{"compound": "ordered AlP0.2Sb0.8", "space_group": "I-4, no. 82", "system": "+2.4% biaxial strain parallel to (001), zero out-of-plane strain", "method": "DFT (PBEsol)", "E_strained − E_unstrained [meV atom⁻¹]": 12.13, "mean in-plane stress σ∥ (positive = tensile) [GPa]": 2.867}
{"compound": "alpha-GeTe", "space_group": "R3m", "system": "+1% biaxial strain in the (0001) plane", "method": "DFT (PBEsol)", "E_strained − E_unstrained [meV atom⁻¹]": 1.610, "mean in-plane stress σ∥ (positive = tensile) [GPa]": 0.976}
{"compound": "C40 WSi2", "system": "uniaxial [1-100] strain of -1%", "method": "r2SCAN+rVV10+SOC", "E_strained − E_unstrained [meV atom⁻¹]": 1.798, "σ_uniaxial (tensile > 0) [GPa]": -4.405}
{"compound": "rocksalt PbTe", "space_group": "Fm-3m, no. 225", "system": "uniaxial [111] strain of +1.2%", "method": "r2SCAN+rVV10", "E_strained − E_unstrained [meV atom⁻¹]": 0.594, "σ_uniaxial (tensile > 0) [GPa]": 0.500}
{"compound": "Ag2CdSiSSe3", "space_group": "Cm, no. 8", "system": "biaxially strained by -1% in the (001) plane", "method": "DFT (PBEsol)", "E_strained − E_unstrained [meV atom⁻¹]": 0.790, "mean in-plane stress σ∥ (positive = tensile) [GPa]": -0.532}
{"compound": "PbO", "space_group": "Imm2, no. 44", "system": "+1.6% biaxial strain parallel to (001), zero out-of-plane strain", "method": "MACE-MPA-0 (machine-learned potential)", "E_strained − E_unstrained [meV atom⁻¹]": 2.078, "mean in-plane stress σ∥ (positive = tensile) [GPa]": 0.874}
{"compound": "Ca2SnSe2S", "space_group": "Imm2, no. 44", "system": "biaxially strained by +1.5% in the (001) plane", "method": "rSCAN", "E_strained − E_unstrained [meV atom⁻¹]": 3.619, "mean in-plane stress σ∥ (positive = tensile) [GPa]": 1.513}
{"compound": "ScAlN2", "space_group": "P3m1", "system": "-2.4% biaxial strain in the (0001) plane, other dimensions held", "method": "PET-OMAD-S (machine-learned potential)", "E_strained − E_unstrained [meV atom⁻¹]": 17.42, "mean in-plane stress σ∥ (positive = tensile) [GPa]": -9.996}
{"compound": "Ga2AlNP2", "space_group": "I-4m2, no. 119", "system": "biaxially strained by -1.2% in the (001) plane", "method": "PET-OMAD-S (machine-learned potential)", "E_strained − E_unstrained [meV atom⁻¹]": 2.040, "mean in-plane stress σ∥ (positive = tensile) [GPa]": -1.683}
{"compound": "AgBiF4", "space_group": "I41/amd, no. 141", "system": "+2.4% biaxial strain parallel to (001), zero out-of-plane strain", "method": "r2SCAN+SOC", "E_strained − E_unstrained [meV atom⁻¹]": 9.011, "mean in-plane stress σ∥ (positive = tensile) [GPa]": 3.741}
{"compound": "BaMgZrSe4", "space_group": "P4/nbm, no. 125", "system": "biaxially strained by +1.6% in the (001) plane", "method": "DFT (r2SCAN)", "E_strained − E_unstrained [meV atom⁻¹]": 2.602, "mean in-plane stress σ∥ (positive = tensile) [GPa]": 0.778}
{"compound": "ordered Ga0.25Al0.75P0.75Sb0.25", "space_group": "Cm, no. 8", "system": "uniaxial [010] strain of -1%", "method": "r2SCAN-L", "E_strained − E_unstrained [meV atom⁻¹]": 0.158, "σ_uniaxial (tensile > 0) [GPa]": -1.155}
{"compound": "ordered In0.5Ga0.5As0.5Sb0.5", "space_group": "Pmm2, no. 25", "system": "uniaxially strained by -4.5% along [100], zero transverse strain", "method": "DFT (PBEsol)", "E_strained − E_unstrained [meV atom⁻¹]": 17.07, "σ_uniaxial (tensile > 0) [GPa]": -4.359}
{"compound": "Na2YBiTe3Se", "space_group": "Pm, no. 6", "system": "biaxially strained by -2% in the (010) plane", "method": "PET-MAD-S 1.6 (machine-learned potential)", "E_strained − E_unstrained [meV atom⁻¹]": 5.091, "mean in-plane stress σ∥ (positive = tensile) [GPa]": -1.343}
{"compound": "ordered ZnSn0.5Si0.5N2", "space_group": "I-4, no. 82", "system": "+2% biaxial strain parallel to (001), zero out-of-plane strain", "method": "DFT (LDA)", "E_strained − E_unstrained [meV atom⁻¹]": 11.01, "mean in-plane stress σ∥ (positive = tensile) [GPa]": 7.396}
{"compound": "B2AsSb", "space_group": "P-4m2", "system": "+4.5% shear strain between [100] and [001]", "method": "DFT (PBEsol)", "E_strained − E_unstrained [meV atom⁻¹]": 11.86, "τ [GPa]": 5.370}
{"compound": "Cd2Hg2SeS2Te", "space_group": "Pm", "system": "-1% uniaxial strain along [010]", "method": "DFT (r2SCAN)", "E_strained − E_unstrained [meV atom⁻¹]": 0.400, "σ_uniaxial (tensile > 0) [GPa]": -0.442}
{"compound": "Rb4ClBr3", "space_group": "Pm-3m", "system": "+2.4% uniaxial strain along [110], other dimensions held", "method": "BEEF-vdW", "E_strained − E_unstrained [meV atom⁻¹]": 1.308, "σ_uniaxial (tensile > 0) [GPa]": 0.471}
{"compound": "LiVCoAl", "space_group": "F-43m, no. 216", "system": "biaxially strained by -1.2% in the (001) plane", "method": "PET-OMat-S (machine-learned potential)", "E_strained − E_unstrained [meV atom⁻¹]": 2.718, "mean in-plane stress σ∥ (positive = tensile) [GPa]": -3.060}
{"compound": "Mg4ZnS3Se2", "space_group": "R3m", "system": "-0.5% biaxial strain in the (0001) plane", "method": "DFT (r2SCAN)", "E_strained − E_unstrained [meV atom⁻¹]": 0.410, "mean in-plane stress σ∥ (positive = tensile) [GPa]": -0.564}
{"compound": "Ca2Ta2O7", "space_group": "Fd-3m", "system": "-3% uniaxial strain along [111]", "method": "DFT (r2SCAN)", "E_strained − E_unstrained [meV atom⁻¹]": 10.61, "σ_uniaxial (tensile > 0) [GPa]": -8.765}
{"compound": "RbCO3", "space_group": "R-3c", "system": "-2.4% biaxial strain in the (11-20) plane", "method": "DFT (r2SCAN)", "E_strained − E_unstrained [meV atom⁻¹]": 1.505, "mean in-plane stress σ∥ (positive = tensile) [GPa]": -0.518}
{"compound": "Ba2Tl2O5", "space_group": "Ima2, no. 46", "system": "biaxially strained by -1.2% in the (001) plane", "method": "DFT (r2SCAN)", "E_strained − E_unstrained [meV atom⁻¹]": 2.411, "mean in-plane stress σ∥ (positive = tensile) [GPa]": -1.750}
{"compound": "ordered Cd0.25Zn0.75Te", "space_group": "P-4m2, no. 115", "system": "biaxially strained by +1.6% in the (001) plane", "method": "DFT (LDA)", "E_strained − E_unstrained [meV atom⁻¹]": 2.531, "mean in-plane stress σ∥ (positive = tensile) [GPa]": 0.854}
{"compound": "Sr2IrH5", "space_group": "I4mm, no. 107", "system": "uniaxial [001] strain of +2.4%", "method": "DFT (PBEsol)", "E_strained − E_unstrained [meV atom⁻¹]": 1.735, "σ_uniaxial (tensile > 0) [GPa]": 1.970}
{"compound": "ZrSiC2", "space_group": "P63mc, no. 186", "system": "-2.25% biaxial strain parallel to (0001), zero out-of-plane strain", "method": "vdW-DF2", "E_strained − E_unstrained [meV atom⁻¹]": 14.77, "mean in-plane stress σ∥ (positive = tensile) [GPa]": -7.774}
{"compound": "Al6PAs2Sb3", "space_group": "P3m1, no. 156", "system": "biaxially strained by +0.75% in the (0001) plane", "method": "DFT (PBEsol)", "E_strained − E_unstrained [meV atom⁻¹]": 1.160, "mean in-plane stress σ∥ (positive = tensile) [GPa]": 0.991}
{"compound": "Sc6As2PSe3", "space_group": "C2/m", "system": "+2.4% uniaxial strain along [100]", "method": "PET-OMat-S (machine-learned potential)", "E_strained − E_unstrained [meV atom⁻¹]": 4.699, "σ_uniaxial (tensile > 0) [GPa]": 3.055}
{"compound": "Sr2Bi2O7", "space_group": "Imma, no. 74", "system": "uniaxial [001] strain of -2.4%", "method": "DFT (PBEsol)", "E_strained − E_unstrained [meV atom⁻¹]": 4.319, "σ_uniaxial (tensile > 0) [GPa]": -3.846}
{"compound": "Rb2BiSbO4", "space_group": "C2", "system": "-3% uniaxial strain along [100]", "method": "vdW-DF-cx", "remark": "doubtful: it relaxed to a cell whose proportions differ from the given one's by over 8%", "E_strained − E_unstrained [meV atom⁻¹]": 2.472, "σ_uniaxial (tensile > 0) [GPa]": -1.326}
{"compound": "ordered Mg0.6Zn0.4Se", "space_group": "I-4m2, no. 119", "system": "uniaxial [110] strain of +2%", "method": "DFT (r2SCAN)", "E_strained − E_unstrained [meV atom⁻¹]": 1.127, "σ_uniaxial (tensile > 0) [GPa]": 0.750}
{"compound": "BaB2PbO6", "space_group": "R-3, no. 148", "system": "biaxially strained by +3% in the (10-10) plane", "method": "MACE-MPA-0 (machine-learned potential)", "E_strained − E_unstrained [meV atom⁻¹]": 9.599, "mean in-plane stress σ∥ (positive = tensile) [GPa]": 3.486}